PBEsol run on Mg2Ni10As3P in C2, +1.5% equibiaxial strain in (010) finished: computed Eg = 0.00 eV